DFT results

amorphous HfO2 with 6.7 OH per nm², reaction SiMe2(nOct)(NMe2) → SiMe2(nOct)* + NMe2* (SiMe2(nOct)(NMe2) = (dimethylamino)dimethyl(octyl)silane), 2.39 nm² cell / r²SCAN+rVV10 (remark: this method missed its lab check on barriers; includes a rearrangement of the surface; one patch of a glass that a learned potential made) / activation barrier (from the adsorbed state) 1.43 eV
TiN(111) with θ(O) = 1 at the next N sites and θ(H) = 1/3 on top of the O, reaction C5H13O2Si* + H2O → C5H14O3Si + H* at a full inhibitor layer of trimethoxy(propyl)silane (bound by Si(nPr)(OMe)3 + H* → SiC5H13O2* + CH4O; 1.8 per nm²), in-plane cell area 1.62 nm² / r²SCAN+rVV10 (remark: this method missed its lab check on layers' densities and losses; other bonds change too) / activation barrier (from the adsorbed state) 2.61 eV / transition-state energy (relative to the separated reactants) 1.92 eV / reaction energy (from the separated reactants to the adsorbed products) -0.12 eV / reaction energy (from the separated reactants to the separated products) 1.25 eV / desorption energy of the gaseous product 1.37 eV